DFT results

Formula	Space group	Case	Method	Remark	Result
In5GaAs4Sb2	P3m1	Ge substituting for As (site 1 of 4), 1 in 12	BEEF-vdW	doubtful: it includes the strain energy of another functional's geometry	energy of substitution 1.02 eV
G-phase Ti₆Ni₇Al₁₆	-	-	AM05	-	mean density of states in a window of roughly ±0.4 eV centred on EF 0.441 states/eV per atom
BaRh₂GaAs	I4mm, no. 107	-	LDA	-	theoretical energy gap 0.00 eV
SnGe3S2Se2	Cm	neutral Ge-on-Sn antisite (3-fold site), 32-atom cell, from the pure elements	SOGGA11	doubtful: it includes the strain energy of another functional's geometry	energy of formation 0.80 eV
Sr₆SeTe₅	C2/m, no. 12	-	r²SCAN+SOC	-	harmonic average of the effective mass of holes over crystal directions 0.363 m0
Rb₂CaNiF₆	Fm3̄m, no. 225	point defect Ga_Ni, 1 in every 4 substituted	PBEsol	-	total spin moment per cell 5 μ_B; highest spin magnetic moment among all atomic sites 1.470 μ_B
CuNiZn₂Si	P2/m, no. 10	-	r2SCAN	-	average distance between Si and its 6 nearest neighbours 2.342 angstrom
HfRhNi4	F-43m	Mn substituting for Rh, 1 in 4	PBEsol	-	mean density of states in a window of roughly ±0.4 eV centred on EF 1.140 states/eV per atom; spin polarisation in the vicinity of the Fermi level -18.81 %; total spin moment per cell 8.235 μ_B; highest spin magnetic moment among all atomic sites 3.756 μ_B
InGaAl₄Sb₂As₄	Cm, no. 8	-	r2SCAN	-	electron effective mass 0.09 m0
YBr₃	R3̄, no. 148	-	HISS	-	electron effective mass 1.42 m0
Cu₃AgO₄	Pmmm, no. 47	-	PBEsol	-	formation enthalpy -0.47 eV atom⁻¹
FeNi₄	R3̄m, no. 166	-	r2SCAN	-	mean density of states in a window of roughly ±0.4 eV centred on EF 1.002 states/eV per atom; spin polarisation in the vicinity of the Fermi level -72.11 %; highest spin magnetic moment among all atomic sites 2.888 μ_B
CaMgCu	Pbcm, no. 57	point defect Caᵢ⁰, 24 atoms per supercell, pure elements as reference	r2SCAN	-	energy of formation 2.46 eV
Zr₃O(112̄0) slab	P6₃22, no. 182	8.4 Å thick film	r2SCAN	-	mean density of states in a window of roughly ±0.2 eV centred on EF 1.022 states/eV per atom
WRu₂Ni	P4/mmm, no. 123	-	HSE06	-	mean density of states in a window of roughly ±0.4 eV centred on EF 0.396 states/eV per atom
SrPdZnGa	R3m, no. 160	-	vdW-DF-cx	-	mean density of states in a window of roughly ±0.4 eV centred on EF 0.471 states/eV per atom
V₂Se₃(010) slab	Cm, no. 8	20.6 Å thick film	PBEsol	-	mean nearest-neighbour distance 2.419 angstrom; extent of the slab's atomic coordinates along the surface normal 19.48 angstrom; shortest nearest-neighbor distance 2.344 angstrom
SnSi₅C₆	P4̄m2, no. 115	point defect Ga_Sn, 1 in every 4 substituted	r2SCAN	-	unit-cell parameter a 3.133 angstrom; unit cell dimension c 13.50 angstrom; mean dopant-site bond length (CN = 4) 2.034 angstrom; relative change in mean atomic volume -1.132 %
CaHf₃Pd₁₂	P4/mmm, no. 123	point defect W_Hf (site 1 of 2), 1 in every 6 substituted	r²SCAN+SOC	doubtful: it includes the strain energy of another functional's geometry	energy of substitution 4.05 eV
Th₂NAsO	P3m1, no. 156	-	r2SCAN	-	unit-cell parameter a 4.058 angstrom; unit cell dimension c 6.995 angstrom
YNiCuSi₂	I4̄m2, no. 119	point defect Va_Si⁰, simulation box of 25 atoms	r2SCAN	-	mean density of states in a window of roughly ±0.4 eV centred on EF 0.458 states/eV per atom
MnAsS₄	C2/m, no. 12	2D sheet, thickness of 2 layers	HSE06	-	work function φ 5.68 eV
Sr₄Po₃S	Pm3̄m, no. 221	-	PBEsol	doubtful: the cell and its end members may not have kept one structure	formation energy referenced to the Fm3̄m phases of SrPo and SrS 99.60 meV per atom
PdNi2Zn3	-	(110) film, about 8 Å thick, with Mn for the outermost Ni	PBEsol	doubtful	mean density of states in a window of roughly ±0.2 eV centred on EF 0.626 states/eV per atom